r2SCAN on r2SCAN+rVV10 geometries predicts that a surface Zr atom (bonded to 6 O, and to N of the adsorbate; 1.6 Å below the adsorbate-free surface's top heavy atom) beside intact adsorbed NH3 on hydroxylated (-111) surface of monoclinic ZrO2 with 4.5 bridging OH groups per nm² (at a coverage of 0.75/nm²) (remark: a bond of the surface opens) has a Bader atomic charge q(Zr) in the electronic ground state of 2.65 e and a Bader atomic charge q(Zr) in the core-hole final state, hole charge counted of 2.71 e.